{"formula": "TiGeS3Se", "sg": "P3m1", "case": "on the lattice of SnGeS3Se", "xc": "DFT-LDA", "density of states within about 0.2 eV of the Fermi level [states/eV per atom]": 0.148}
{"formula": "L12 ScPt3", "sg": "Pm-3m", "xc": "PET-OMat-S (machine-learned potential)", "remark": "without LO-TO splitting", "highest zone-center phonon frequency [cm-1]": 220}
{"formula": "CaB2PtO6", "sg": "R-3", "case": "+1.5% biaxial strain in the (10-10) plane, other dimensions held", "xc": "SCAN", "remark": "doubtful", "mean electron effective mass [m_e]": 2.47}
{"formula": "Pb4SnS3Se2", "sg": "I4mm", "case": "-0.5% uniaxial strain along [100]", "xc": "DFT (PBEsol)", "volume [Å³/atom]": 26.3}
{"formula": "In2GaAlO6", "sg": "P-6m2", "xc": "DFT (PBE)", "calculated smallest direct gap [eV]": 1.988}
{"formula": "ordered Sn0.25Si0.75C", "sg": "P-43m", "case": "-1.2% uniaxial strain along [111]", "xc": "DFT-LDA", "lowest optical phonon at the zone centre (negative if imaginary) [cm⁻¹]": 221.9, "mean electronic relative permittivity": 7.825, "long-wavelength refractive index (mean over directions)": 2.797}
{"formula": "SiC", "sg": "P6_3mc", "case": "+0.5% biaxial strain in the (0001) plane", "xc": "DFT (PBEsol)", "energy relative to the unstrained cell [meV/atom]": 0.929, "mean in-plane stress, positive in tension [GPa]": 2.922}
{"formula": "Ag2Cu3NiSn2 intermetallic", "sg": "Pm", "case": "-4.5% uniaxial strain along [010]", "xc": "DFT (PBE)", "volume [Å³/atom]": 16.0}
{"formula": "ZnSnSeTe", "sg": "R3m", "xc": "DFT (PBEsol)", "volume [Å³/atom]": 24.3}
{"formula": "TiGeO4", "sg": "Pmmm", "case": "+2% uniaxial strain along [100], other dimensions held", "xc": "GLLB-SC", "hole mass (harmonic mean over directions) [m_e]": 1.892}
{"formula": "CuMgPCl", "sg": "Pmm2", "case": "-0.75% uniaxial strain along [100]", "xc": "DFT (PBE)", "density of states within about 0.2 eV of the Fermi level [states/eV per atom]": 0.249, "mean Fermi velocity [10⁵ m/s]": 4.739, "energy relative to the unstrained cell [meV/atom]": 0.260, "uniaxial stress, positive in tension [GPa]": -0.380}
{"formula": "NiMn2S2Se", "sg": "P3m1", "case": "+2% biaxial strain in the (11-20) plane, other dimensions held", "xc": "DFT (PBEsol)", "remark": "doubtful", "net magnetic moment [μB/atom]": 1.27}
{"formula": "copper oxide (CuO)", "case": "two-dimensional structure", "xc": "r²SCAN+D3(BJ)", "density of states within about 0.2 eV of the Fermi level [states/eV per atom]": 0.436}
{"formula": "MnP-type NiGe", "xc": "DFT (PBE)", "density of states within about 0.4 eV of the Fermi level [states/eV per atom]": 0.312}
{"formula": "zirconium tin selenide (ZrSnSe4)", "sg": "P-3m1", "xc": "r²SCAN+D3(BJ)", "volume [Å³/atom]": 25.9}
{"formula": "ordered ZnSe0.4Te0.6", "sg": "I-4m2", "xc": "DFT (PBE)", "volume [Å³/atom]": 27.1}